- K2Au2TiTe4 (I222): r2SCAN+rVV10 E_form -0.66 eV/atom